Compound	Symmetry	Case	Theory	Remark	Energy of substitution [eV]
Sc2AlInN4	P2/m	Sn dopant on an Al site (Sn_Al), sublattice concentration 1/4	optB88-vdW	doubtful: it includes the strain energy of another functional's geometry	4.31